formula	symmetry	case	theory	remark	result
LaMn$_{4}$O(BO$_{3}$)$_{3}$	Cm	(010)-oriented surface, top layer O, then B	r2SCAN+U	-	moment within spheres of topmost atoms (Mn) 4.00 μB
FeB	Cmcm	(010) surface, ending in Fe over B	r2SCAN	-	moment within spheres of topmost atoms (Fe) 1.77 μB
MnPt7	Fm-3m	(110) surface, ending in half a plane of Pt over MnPt3	r2SCAN	-	moment within spheres of topmost atoms (Mn) 4.26 μB
ordered CoGa$_{0.5}$Al$_{0.5}$	P4/mmm	(001)-oriented surface, top layer a half-occupied layer of Co, then GaAl	r2SCAN	-	moment within spheres of topmost atoms (Co) 1.74 μB
Ce$_{2}$WC$_{2}$	P4$_{2}$/mnm	(001)-oriented surface, top layer 2 Ce, then C	r2SCAN	-	moment within spheres of topmost atoms (Ce) 0.85 μB
cobalt pyroborate	P$\bar{1}$	(10$\bar{1}$)-oriented surface, top layer O, then CoB	r2SCAN+U	-	moment within spheres of topmost atoms (Co) 2.51 μB
AgIrF6	R-3	(11-20) surface, ending in F over F	r2SCAN	-	moment within spheres of topmost atoms (Ir) 0.85 μB
Ag3AuF8	C222	(001) surface, ending in half a plane of AgF2 over Ag	r2SCAN	-	moment within spheres of topmost atoms (Ag) 0.14 μB
BaCaFe4O8	P-31m	(0001) surface, ending in half a plane of BaO2 over 2 Fe	r2SCAN+U	-	moment within spheres of topmost atoms (Fe) 3.64 μB
EuCo$_{2}$As$_{2}$	I4/mmm	(101)-oriented surface, top layer a half-occupied layer of Eu, then Co	r2SCAN	-	moment within spheres of topmost atoms (Eu) 6.87 μB
Rb$_{2}$KNiF$_{6}$	I4/mmm	(101)-oriented surface, top layer a half-occupied layer of K, then Rb	r2SCAN+U	-	moment within spheres of topmost atoms (Ni) 0.92 μB
GdCuAs2	P4/nmm	(100) surface, ending in GdCuAs2 over GdCuAs2	r2SCAN	-	moment within spheres of topmost atoms (Gd) 7.05 μB
monoclinic Cr$_{3}$S$_{4}$	-	(20$\bar{1}$)-oriented surface, top layer S, then Cr	r2SCAN	-	moment within spheres of topmost atoms (Cr) 2.70 μB
NdFeSi	P4/nmm	(001)-oriented surface, top layer Nd, then Si	r2SCAN	4f moments left out	moment within spheres of topmost atoms (Fe) 2.31 μB
CrSb(PO4)2	P21/m	(010) surface, ending in 2 O over CrSbP2O4	r2SCAN+U	-	moment within spheres of topmost atoms (Cr) 2.37 μB
TiCuIn	Cmcm	(001) surface, ending in TiCuIn over TiCuIn	r2SCAN	-	moment within spheres of topmost atoms (Ti) 0.99 μB